PBEsol gives fergusonite YNbO4 (+2.25% strain along [001], no Poisson relaxation) an average nearest-neighbor distance of 1.956 Å, a shortest Y–neighbor distance in the first coordination shell of 2.312 Å and a maximum first-shell Y–neighbour separation r_max of 2.390 Å. r2SCAN predicts that BaAl2SnO6 (space group I-42m) (on the lattice of SrAl2SnO6) has an average nearest-neighbor distance of 1.984 Å and a ⟨d_NN⟩ (Ba site, 20-fold coordination) of 2.892 Å. PBE gives Au2CuClBr2 (space group #156) (at the lattice parameters of Ag2CuClBr2) an average nearest-neighbor distance of 2.743 Å and a ⟨d_NN⟩ (Au site, 6-fold coordination) of 2.890 Å. PBEsol gives TiHfCN (space group #160) (shear strain of +0.75% between the [1-100] and [0001] directions) an average nearest-neighbor distance of 2.178 Å, a shortest Ti–neighbor distance in the first coordination shell of 2.153 Å and a maximum first-shell Ti–neighbour separation r_max of 2.196 Å. r2SCAN gives a sheet of ZrPtSe2Te2 (-1.5% biaxial strain in its plane) an average nearest-neighbor distance of 2.614 Å, a thickness d from the bottommost to the topmost atom of 3.472 Å, a shortest Se–neighbor distance in the first coordination shell of 2.545 Å and a maximum first-shell Se–neighbour separation r_max of 2.662 Å. PBE gives the bismuth ruthenium oxide BiRuO3 (space group #161) (+1.5% biaxial (0001) strain at constant perpendicular cell length) an average nearest-neighbor distance of 2.154 Å, a shortest O–neighbor distance in the first coordination shell of 2.087 Å and a maximum first-shell O–neighbour separation r_max of 2.101 Å. PBEsol gives the lead zirconium oxide Pb3ZrO5 (space group #140) (at the lattice parameters of Pb3TiO5) an average nearest-neighbor distance of 2.179 Å and a ⟨d_NN⟩ (Zr site, 4-fold coordination) of 1.945 Å. PBEsol predicts that Cr3RuCN3 (space group P3m1) (on the lattice of Mo3RuCN3) has an average nearest-neighbor distance of 1.988 Å and a ⟨d_NN⟩ (Cr site, 6-fold coordination) of 2.072 Å.